compound	symmetry	theory	remark	result	experimental value
SrCuO2	Cmcm	HSE	-	electronic dielectric constant 4.15; real part of the refractive index 2.04; Δn 0.456; below-gap reflectance 0.117; electronic polarizability αe 6.97 Å³ per formula unit	-
strontium holmium molybdenum oxide (Sr2HoMoO6)	No. 14	r²SCAN+U and HSE06	-	electronic dielectric constant 4.51; phonon contribution to the static permittivity 23.1; real part of the refractive index 2.12; Δn 0.044; below-gap reflectance 0.129; electronic polarizability αe 17.8 Å³ per formula unit	-
calcium zirconium oxide (CaZrO3)	No. 63	r²SCAN	has imaginary modes	electronic dielectric constant 4.25; real part of the refractive index 2.06; Δn 0.024; below-gap reflectance 0.120; electronic polarizability αe 8.13 Å³ per formula unit; highest infrared-active longitudinal optical mode frequency 752 1/cm	CaZrO3 (orthorhombic perovskite, Pnma): refractive index 2.05 (at 589 nm, least principal value)
NaZn2(HPO4)(PO4)	No. 2	HSE	-	electronic dielectric constant 2.37; real part of the refractive index 1.54; Δn 0.033; below-gap reflectance 0.045; electronic polarizability αe 13.4 Å³ per formula unit	-
cadmium zinc selenide (CdZnSe2)	No. 115	HSE	-	electronic dielectric constant 6.09; real part of the refractive index 2.47; Δn 0.014; below-gap reflectance 0.179; electronic polarizability αe 15.2 Å³ per formula unit	-
calcium iron gallium oxide (Ca2FeGaO5)	No. 62	HSE	-	electronic dielectric constant 3.92; real part of the refractive index 1.98; Δn 0.083; below-gap reflectance 0.108; electronic polarizability αe 13.0 Å³ per formula unit	-
cesium uranium oxide (Cs2UO4)	No. 139	HSE	-	electronic dielectric constant 3.51; real part of the refractive index 1.87; Δn 0.133; below-gap reflectance 0.093; electronic polarizability αe 15.8 Å³ per formula unit	-
Sc2CF2	No. 164	r²SCAN and r²SCAN+rVV10	-	electronic dielectric constant 6.59; phonon contribution to the static permittivity 17.2; real part of the refractive index 2.57; Δn 0.936; below-gap reflectance 0.193; electronic polarizability αe 9.44 Å³ per formula unit	-